Computed values

Q: What does DFT-HSE06 give for BaFeO6I (P312) (remark: not the ground state)?
A: The net magnetic moment μ is 0.56 μB/atom.

Q: What does DFT-HSE06 give for the (101) surface of Mn5ZnGa4 (P4/mmm) (7.9 Å film)?
A: The net magnetic moment μ is 2.03 μB/atom.

Q: What does DFT-HSE06 give for ZrMnGe (I4/mmm)?
A: The net magnetic moment μ is 1.32 μB/atom.

Q: What does HISS give for V₂AgO₆(100) surface (P-1) (slab thickness = 3.5 Å) (remark: doubtful)?
A: The net magnetic moment μ is 0.11 μB/atom.

Task: estimate the r2SCAN+rVV10 result for CoNiGe(110) surface (Pmc2₁) (slab thickness = 10.0 Å).
Answer: net magnetic moment μ 0.46 μB/atom

Q: What does DFT-r2SCAN give for V₃PO₇(11-20) surface (R3m) (slab thickness = 12.0 Å)?
A: The net magnetic moment μ is 0.55 μB/atom.

Task: estimate the r2SCAN+rVV10 result for CsCuF₃(100) surface (P4/mbm) (slab thickness = 9.7 Å).
Answer: net magnetic moment μ 0.20 μB/atom

Q: What does DFT-PBEsol give for Ce₂PtRh₅B₂ (I4/mmm)?
A: The net magnetic moment μ is 0.10 μB/atom.

Task: estimate the DFT-r2SCAN result for TiMnO₄(100) surface (I-4m2) (slab thickness = 5.6 Å).
Answer: net magnetic moment μ 0.50 μB/atom

Q: What does rMS-RPBEl give for B1 PuS?
A: The net magnetic moment μ is 2.88 μB/atom.

Q: What does r2SCAN+D3(BJ) give for 1T-VSe₂ (P-3m1)?
A: The net magnetic moment μ is 0.36 μB/atom.

Task: estimate the r2SCAN+rVV10 result for SrCrMn2F8 (Cmmm) (remark: not the ground state).
Answer: net magnetic moment μ 1.17 μB/atom

Q: What does PBEsol+SOC give for the (100) surface of Fe2ZnAl (I-4m2) (3.6 Å film)?
A: The net magnetic moment μ is 1.04 μB/atom.

Q: What does v2-sregTM give for Ti₃CrN₄(11-20) surface (R-3m) (slab thickness = 7.4 Å)?
A: The net magnetic moment μ is 0.31 μB/atom.

Q: What does HSE12s give for the (100) surface of Co4PtNi8 (C2/m) (11.7 Å film) (remark: doubtful: the cells may be in different spin or electronic states, so their differences needn't come from the stated change)?
A: The net magnetic moment μ is 1.30 μB/atom.

Q: What does DFT-HSE06 give for the (010) facet of blossite (Cu₂V₂O₇) (slab thickness = 5.1 Å) (remark: not the ground state)?
A: The net magnetic moment μ is 0.18 μB/atom.

Q: What does DFT-r2SCAN give for RuCo2Rh6 (Immm)?
A: The net magnetic moment μ is 0.39 μB/atom.

Q: What does DFT-r2SCAN give for Li₂TlMnBr₆(100) surface (P-1) (slab thickness = 5.2 Å)?
A: The net magnetic moment μ is 0.40 μB/atom.

Q: What does DFT-r2SCAN give for KFeAgF₆ (C2)?
A: The net magnetic moment μ is 0.44 μB/atom.

Q: What does HISS give for a sheet of PtV2Se6 (C2/m) (1 layer)?
A: The net magnetic moment μ is 0.35 μB/atom.

Task: estimate the DFT-HSE06 result for Cs₂MoOCl₅(100) surface (I4mm) (slab thickness = 10.7 Å).
Answer: net magnetic moment μ 0.11 μB/atom

Q: What does optB86b-vdW give for a 2D form of TaFeTe₂ (P3m1) (1-layer)?
A: The net magnetic moment μ is 0.21 μB/atom.

Q: What does r2SCAN+D3(BJ) give for VOBr2 (Immm)?
A: The net magnetic moment μ is 0.25 μB/atom.

Q: What does MS0 give for TmCo₂B₂C (I4/mmm)?
A: The net magnetic moment μ is 0.48 μB/atom.
Experiment gives TmCo2B2C (phase not stated) a saturation moment per atom of 0.75 μB (0.65 K, at 15 T).